Simulation summary

At the DFT (PBE) level, Ti₄MoN₅ in R-3m (+2% biaxial strain in the (0001) plane) (remark: doubtful) shows an energy relative to the unstrained cell of 11.79 meV/atom. At the CHGNet 0.3.0 (machine-learned potential) level, TiSi₂O₆ in C222 (-1% biaxial strain in the (001) plane) shows an energy relative to the unstrained cell of 0.908 meV/atom and a mean in-plane stress, positive in tension of -0.899 GPa.